Crystal & Symmetry & System & Theory & Calculated band gap [eV] \\
\hline
Ga3As2Sb & P3m1 & on the lattice of Al3As2Sb & HSE06 hybrid DFT & 0.25 \\